At the ωB97X-D3(BJ) level, gaseous Fe(CO)3(py) (name: tricarbonyl(pyridine)iron) shows a center-to-ligand Fe-C separation of 1.839 Å, a d(Fe–N) of 2.065 Å, an angle subtended at Fe by two C atoms of 98 deg, a smallest ∠(C–Fe–N) of 118 deg and a maximum bond angle θ(C-Fe-N) of 120 deg. At the DFT-r2SCAN level, an O atom (bonded to 1 In and 2 Ga; 2.85 Å from the defect) at an O vacancy (charge 0; the missing O was bonded to 1 In and 2 Ga; nearest metals In at 1.7 Å, Ga at 1.8 Å, Ga at 2.8 Å, Ga at 3.1 Å and In at 3.3 Å) in amorphous indium gallium oxide with an atomic In:Ga ratio of 1:2 (remark: not checked against measurements; a learned potential made the glass; includes a lasting rearrangement of the glass; with the core hole its sign may differ) shows an initial-state O 1s core-level shift (CLS) from the mean O binding energy in the defect-free film of 0.03 eV and an O 1s BE shift (initial state only, same atom, defective minus pristine) of 0.05 eV. According to DFT-r2SCAN, an O atom (bonded to 3 In and 1 Ga; 3.47 Å from the defect) at an O vacancy (charge +2; the missing O was bonded to 2 In and 1 Ga; nearest metals Ga at 2.0 Å, In at 2.3 Å, In at 2.6 Å, Ga at 2.9 Å and Ga at 3.7 Å) in amorphous indium gallium oxide with an atomic In:Ga ratio of 2:1 (remark: not checked against measurements; a learned potential made the glass; without the cell's charged background, about 0.2 eV higher per unit of positive charge; with the core hole its sign may differ) has an initial-state O 1s core-level shift (CLS) from the mean O binding energy in the defect-free film of -0.16 eV and an O 1s BE shift (initial state only, same atom, defective minus pristine) of 0.05 eV. According to ωB97M-V//ωB97X-D3(BJ), the gas-phase dissociation Ga(NH2)(NHtBu)2⁺ → Ga(NHtBu)2 + NH2⁺ (remark: not checked against measurements) has a fragmentation energy at 0 K of 7.30 eV. According to PBE0-D3(BJ)/SMD//B3LYP-D4 with no outer waters, the aqueous conversion of [Hf(C6H12NO3)(OH)(H2O)2] (capped octahedral, singlet, ligand bound by 3 alcohol O and 1 amine N) to [Hf(C6H13NO3)(OH)2] (octahedral, singlet, ligand bound by 2 alcohol O, 1 alcohol OH and 1 amine N, protonated at coordinated alcohol O) (balanced by liquid water; ligand, in any protonation state: triethanolamine) (remark: not checked against measurements) has a standard Gibbs energy change at 25 °C of -5.0 kJ/mol. At the r²SCAN on HSE06 geometries level, a pair made of silicon-site phosphorus and silicon-site phosphorus in sinoite (disilicon dinitride oxide) (charge +1, spin 1/2, about C1 symmetry, nucleus: N with 1 P at 1.67 Å and 2 Si at 1.75 to 1.76 Å, 1.67 Å from the atom with the most spin) (remark: this charge is never the stable one; in a test radical the isotropic part was over 25% off the all-electron value) shows an isotropic hyperfine parameter A_iso of ¹⁴N of 29.0 MHz and a ¹⁴N dipolar HFCC A_dip (A∥ = A_iso + 2A_dip) of 4.38 MHz. At the r²SCAN+rVV10 level, GaMe3 adsorbed on fluorinated MgO(111), with 13.1 bridging F per nm² (molecular adsorption, coverage 1.09 nm⁻²) shows a surface deformation energy of 0.01 eV, a deformation energy of the adsorbate of 0.02 eV, an interaction energy between the distorted adsorbate and distorted surface of -0.45 eV and a non-local van der Waals contribution to the adsorption energy of -0.28 eV. At the r²SCAN-D4//ωB97X-D3(BJ) level, gaseous Hf(CF3)(NMe2)3 (name: tris(dimethylamido)(trifluoromethyl)hafnium) (remark: not checked against measurements) shows an ionisation energy (vertical) of 7.54 eV and an adiabatic ionization energy (rearranged cation) of 5.76 eV. At the DFT-r2SCAN level, vacant O site near the boundary between non-crystalline La2O3 and non-crystalline HfO2 (within a-HfO2, 3.2 Å beyond interface 1, first shell of 4 Hf) (remark: one site in one model; shallow levels aren't counted; the defect moves or rebonds away from this site; a lower structure may be missing) shows a stable charge state at the a-La2O3 VBM of 2 e and a charge state of lowest formation energy at the conduction band minimum of amorphous La2O3 of 0.00 e. At the rev-vdW-DF2 level, H2O* → OH* + H* on Ru(0001) precovered with 5.9 C2H5/nm² (slab area 1.02 × 10⁻¹⁴ cm² per cell) (remark: not checked against measurements) shows a reaction energy with each species adsorbed separately of -0.40 eV. According to DFT-r2SCAN, an O atom (bonded to 1 In and 2 Ga; 3.42 Å from the defect) at an O vacancy (charge +2; the missing O was bonded to 1 In and 2 Ga; nearest metals In at 2.0 Å, Ga at 2.3 Å, Ga at 2.5 Å, Ga at 3.5 Å and Ga at 3.7 Å) in a-InGaZnO (In:Ga:Zn = 2:3:1) (remark: not checked against measurements; a learned potential made the glass; includes a lasting rearrangement of the glass; without the cell's charged background, about 0.2 eV higher per unit of positive charge; with the core hole its sign may differ) has an initial-state O 1s core-level shift (CLS) from the mean O binding energy in the defect-free film of 0.57 eV and an O 1s BE shift (initial state only, same atom, defective minus pristine) of 0.20 eV. According to r²SCAN with HSE06 band edges, oxygen-site nitrogen in zircon (ZrSiO4) (remark: a further charge may be stable; this method missed its lab check) has a minimum stable charge q_min of -1 e.